Computed values

With r2SCAN meta-GGA, we obtain for a C vacancy near the interface of nitrided SiO2 on the polar faces of 4H-SiC (3.2 Å into the 4H-SiC from interface 2, the C face, (000-1), of 4H-SiC against nitrided SiO2, at a site bonded to 4 Si) (remark: one site in one model; includes a wider rearrangement of the stack; the carrier is trapped on other atoms nearby; involves a charge that breaks a bond of the interface's own; not converged with the cell's size; the same calculation in HSE06 missed its lab check) a thermodynamic charge-state transition energy (+2/+1) measured from the valence band top of 4H-SiC of 0.51 eV.